Calculated properties

crystal & functional & d_min (film–substrate) [Å] & interface dipole barrier [eV] \\
\hline
P2_13 PtAl(100)/P2/c zinc tungstate (010) & r²SCAN+rVV10 & 1.86 & 0.32 \\